Computed values

H-passivated Si(110) with a single H bonded to every outermost Si atom, reaction Si-H* + BuSH → Si-SBu* + H2 (BuSH = butanethiol), 1.25 nm² cell | ωB97M-V//r2SCAN+rVV10 (remark: not checked against measurements) | reaction energy (from the separated reactants to the adsorbed products) -0.76 eV | reaction energy (from the separated reactants to the separated products) -0.71 eV | desorption energy of the gaseous product 0.05 eV
reaction of adsorbed cyclo[C(CHC)CH(O)CCHCHCH] with adsorbed O to adsorbed cyclo[C(CHC)CCHCHCCH(O)] and OH on Ru(10-15) | RPBE//rev-vdW-DF2 (remark: not checked against measurements) | reaction energy (each species adsorbed separately) 0.46 eV
reaction Ti(N(CH3)2)2(NH2)* → Ti(N(CH3)2)2(NH)* + H* on N/Ti-terminated TiN(100) | optB88-vdW//rev-vdW-DF2 (remark: this method puts whole depositions too far uphill) | reaction energy (each species adsorbed separately) 0.17 eV
reaction Mo(cyclo[C(CHCH3)CHCHCHCH])(EtCp)* → Mo(EtCp)* + cyclo[C(CHCH3)CHCHCHCH]* on Mo(110) | r2SCAN+rVV10//rev-vdW-DF2 (remark: this method puts whole depositions too far uphill) | reaction energy (each species adsorbed separately) -0.16 eV
CH2CC* fragmentation step giving CH2* + C2* on an Cu(111) slab | rev-vdW-DF2 (remark: not checked against measurements) | reaction energy (each species adsorbed separately) 1.42 eV
CHCHCHCCHC(a) → CCHCHCCHC(a) + H(a) on the Rh(111) facet | r2SCAN+rVV10//rev-vdW-DF2 (remark: not checked against measurements; the slab's lower magnetic state isn't used) | reaction energy (each species adsorbed separately) -0.34 eV
bare bixbyite In2O3(111), reaction HfCl4 → HfCl3* + Cl* (dissociative adsorption), 1.78 nm² cell | ωB97M-V//r2SCAN+rVV10 (remark: not checked against measurements) | reaction energy (from the separated reactants to the product, at the best site found) -3.80 eV
carbon-depositing step CCC* → C2* + C* on aluminum-terminated RuAl(100) | rev-vdW-DF2 (remark: not checked against measurements) | reaction energy (each species adsorbed separately) 0.07 eV
a-HfO2 slab with 6.7 surface OH per nm², reaction O-H* + Hf(MeCp)2Me(OMe) → O-Hf(MeCp)2Me* + MeOH (Hf(MeCp)2Me(OMe) = methoxo(methyl)bis(methylcyclopentadienyl)hafnium) at a full inhibitor layer of bis(dimethylamino)dimethylsilane (bound by SiMe2(NMe2)2 + H* → SiC4H12N* + C2H7N; 1.7 per nm²), less one molecule per cell,, 1.19 nm² cell | optB88-vdW//r2SCAN+rVV10 (remark: not checked against measurements; a spectator ligand has slipped on or left its metal; one patch of a glass that a learned potential made) | reaction energy (from the separated reactants to the adsorbed products) -0.67 eV
splitting of chemisorbed SiBrCl into adsorbed SiCl and a bromine adatom on Si-terminated WSi2(112) with the tetragonal structure | r2SCAN+rVV10//rev-vdW-DF2 (remark: not checked against measurements) | reaction energy (each species adsorbed separately) -0.31 eV
amorphous TiO2 with 4.1 OH per nm², reaction O-H* + Ru(tmm)(CO)3 → O-Ru(CO)3(tmm·H)* (Ru(tmm)(CO)3 = tricarbonyl(trimethylenemethane)ruthenium) at a full inhibitor layer of acetylacetone (enol) (bound by Hacac + OH* → C5H7O2* + H2O; 2.0 per nm²), 1.46 nm² cell | rev-vdW-DF2//r2SCAN+rVV10 (remark: not checked against measurements; one patch of a glass that a learned potential made) | reaction energy (from the separated reactants to the adsorbed products) -0.07 eV
silicon-rich hydrogenated amorphous silicon nitride (SiN:H) with 13% H (modelled as Si52N56H16), reaction Si-H + HF → Si-F + H2 of one molecule with one Si-H bond, at one 1.47 Å bond picked as typical, with the attacked Si bonded to 1 H and 3 N, and the leaving H to 1 Si | rev-vdW-DF2 on r2SCAN+rVV10 geometries (remark: the same calculation in r2SCAN+rVV10 missed its lab check on reaction energies; the glass is a bond-switching model) | reaction energy (from the free gas and the empty glass, with the by-product removed to the gas, negative if favourable) -1.23 eV
decomposition of surface-bound Ni(CH2CHCH) to Ni* and CH2CHCH* on Si-terminated NiSi2 (111) | r2SCAN+rVV10//rev-vdW-DF2 (remark: this method puts whole depositions too far uphill) | reaction energy (each species adsorbed separately) -0.44 eV
*SiH3Br → *SiH2Br + *H on TaSi2(10-12) (Si-terminated) | RPBE//rev-vdW-DF2 (remark: not checked against measurements) | reaction energy (each species adsorbed separately) -0.72 eV
reaction Mo(N(CH3)2)2* + H* → Mo(N(CH3)2)* + HN(CH3)2* on Si-terminated hexagonal MoSi2(10-11) | optB88-vdW//rev-vdW-DF2 (remark: this method puts whole depositions too far uphill) | reaction energy (each species adsorbed separately) 0.05 eV
the reaction O3* → O2* + O* on Ir(111) | rev-vdW-DF2 (remark: not checked against measurements) | reaction energy (each species adsorbed separately) -2.21 eV
reaction Ni(Me-amd)* → Ni(CH3NC(CH3)NCH2)* + H* on Ni(111), Me-amd: N,N'-dimethylacetamidinate | r2SCAN+rVV10//rev-vdW-DF2 (remark: this method puts whole depositions too far uphill) | reaction energy (each species adsorbed separately) -0.08 eV
OSG (SiCOH) with two methyl groups per three Si atoms (modeled as Si27C18O45H54), reaction Si-CH3 + H2S → Si-SH + CH4 of one molecule with one Si-CH3 bond, lowest found in a search over such bonds | rev-vdW-DF2 on r2SCAN+rVV10 geometries (remark: the same calculation in r2SCAN+rVV10 missed its lab check on reaction energies; the glass is a bond-switching model) | reaction energy (from the free gas and the empty glass, with the by-product removed to the gas, negative if favourable) -0.69 eV
reaction Sc(Me-amd)Cp2* → ScCp2* + Me-amd* on Al/Sc-terminated Al3Sc(111), Me-amd: N,N'-dimethylacetamidinate | r2SCAN+rVV10//rev-vdW-DF2 (remark: this method puts whole depositions too far uphill) | reaction energy (each species adsorbed separately) -0.51 eV
native oxide of molybdenum, modeled as amorphous MoO3 with 4.1 OH per nm², reaction O-[C6H11]* + MoCl5 → O-MoCl4* + [C6H11]Cl at a full inhibitor layer of 3-hexyne (bound by hexyne + H* → C6H11*; 2.7 per nm²), 1.46 nm² cell | r2SCAN+rVV10 (remark: not checked against measurements; one patch of a glass that a learned potential made) | reaction energy (from the separated reactants to the adsorbed products) -0.50 eV | reaction energy (from the separated reactants to the separated products) 0.00 eV
SiOCH model surface of methylated a-SiO2 (2.8 Si-CH3/nm², 1.4 OH/nm²), reaction O-H* + Si2Cl6 → O-Si(SiCl3)Cl2* + HCl, 1.45 nm² cell | optB88-vdW//r2SCAN+rVV10 (remark: not checked against measurements; one patch of a glass that a learned potential made; the slab may have a lower form) | reaction energy (from the separated reactants to the adsorbed products) -0.96 eV | reaction energy (from the separated reactants to the separated products) -0.77 eV | desorption energy of the gaseous product 0.19 eV
a-Al2O3 slab with 7.2 surface OH per nm², reaction [C4H10N]* + MoO2Cl2 → Cl* + [C4H10N]MoO2Cl at a full inhibitor layer of butylamine (bound by BuNH2 + OH* → C4H10N* + H2O; 3.6 per nm²), 1.11 nm² cell | r2SCAN+rVV10 (remark: not checked against measurements; one patch of a glass that a learned potential made; the separated products may be too high; the slab has a lower form) | reaction energy (from the separated reactants to the separated products) -0.13 eV
Si(001) 2×1 surface without co-adsorbates, reaction CH3* + H* → CH4(g) (recombinative desorption) at the two atoms of one dimer (Si-CH3 and Ge-H), 2.36 nm² cell | rev-vdW-DF2//r2SCAN+rVV10 (remark: not checked against measurements; other bonds change too; the surface rearranged as it relaxed) | reaction energy (to the separated products) 1.16 eV | reaction energy (to the adsorbed products, before desorption) 0.98 eV | desorption energy of the gaseous product 0.18 eV
RuCl2(CO)3* → RuCl(CO)3* + Cl* step on ruthenium/silicon-terminated CsCl-type RuSi(110) | r2SCAN+rVV10//rev-vdW-DF2 (remark: this method puts whole depositions too far uphill) | reaction energy (each species adsorbed separately) -0.17 eV
elementary step Ti(CH3C(CH2)CH3)I3* → TiI3* + CH3C(CH2)CH3* over γ-TiAl(110) with Al termination | rev-vdW-DF2 (remark: this method puts whole depositions too far uphill) | reaction energy (each species adsorbed separately) -0.28 eV
a-Si3N4 slab terminated by NH2 (4.3 nm⁻²) and NH (4.3 nm⁻²), reaction NH2* + APTES → C9H22NO3Si* + NH3 (APTES = (3-aminopropyl)triethoxysilane), 1.16 nm² cell | HSE06-D3(BJ)//r2SCAN+rVV10 (remark: not checked against measurements; its edge-sharing tetrahedra may be unusually reactive; one patch of a glass that a learned potential made; the slab has a lower form) | reaction energy (from the separated reactants to the adsorbed products) -1.40 eV | reaction energy (from the separated reactants to the separated products) -0.92 eV | desorption energy of the gaseous product 0.48 eV
HCOOH(a) → HCOO(a) + H(a) on the Co(0001) facet | r2SCAN+rVV10//rev-vdW-DF2 (remark: not checked against measurements) | reaction energy (each species adsorbed separately) -0.94 eV
Ge(001)-(2×1) with all other surface sites capped by H, reaction GeH3* + H* → GeH2* + H2(g) (elimination from an adsorbed fragment; the group's H leaves with the other site's H) at the two atoms of one dimer (Ge-GeH3 and Ge-H), 2.56 nm² cell | rev-vdW-DF2//r2SCAN+rVV10 (remark: not checked against measurements; the path's product lies well above the lowest) | reaction energy (to the separated products) 1.34 eV | reaction energy (to the adsorbed products, before desorption) 1.30 eV | desorption energy of the gaseous product 0.04 eV
splitting of surface-bound CH3NH into surface-bound CH3N and one hydrogen adatom on the nickel/silicon-terminated (010) face of NiSi (b the shortest axis, c the longest) | RPBE//rev-vdW-DF2 (remark: not checked against measurements) | reaction energy (each species adsorbed separately) -0.23 eV
reaction Mo(N(CH3)2)3(NH2)* → Mo(N(CH3)2)3* + NH2* on Mo/N-terminated β-Mo2N(001) | r2SCAN+rVV10//rev-vdW-DF2 (remark: this method puts whole depositions too far uphill) | reaction energy (each species adsorbed separately) -0.34 eV
a-SiBCN containing 8 at.% H (Si28B24N54C8H10 cell), reaction Si-N + H2 → Si-H + H-N of one molecule with one Si-N bond, at one 1.74 Å bond picked as typical, with the attacked Si bonded to 4 N, and the leaving N to 1 B and 2 Si at angles of 116° and 121° to the bond | r2SCAN+rVV10 (remark: this method missed its lab check on reaction energies; the glass is a bond-switching model; other bonds change too; this glass's gap and easiest reactions may be those of defects; the attacked bond doesn't fully break) | reaction energy (from the free gas and the empty glass, negative if favourable) 1.50 eV
the reaction CH3CHCHC* → CH2CHCHC* + H* on Si-terminated Mo3Si(110) | r2SCAN+rVV10//rev-vdW-DF2 (remark: not checked against measurements) | reaction energy (each species adsorbed separately) 0.50 eV